First-principles data

Rh in Fm-3m, free-standing 3.08 nm thick (111) film, 14 atomic layers, with 8 H atoms/nm² adsorbed in an ordered layer on the top face by r2SCAN (remark: not checked against measurements; magnetic here, unlike the bulk, perhaps spuriously) → [E(slab + n H) − E(slab) − (n/2) E(H2)]/n without ZPE -0.57 eV
niobium in Im-3m, free-standing (110) slab, 1.17 nm thick,, 5 atomic layers, with 6.4 H atoms/nm² adsorbed in an ordered layer on the top face by PBEsol on rescaled r2SCAN geometries (remark: not checked against measurements) → [E(slab + n H) − E(slab) − (n/2) E(H2)]/n without ZPE -1.04 eV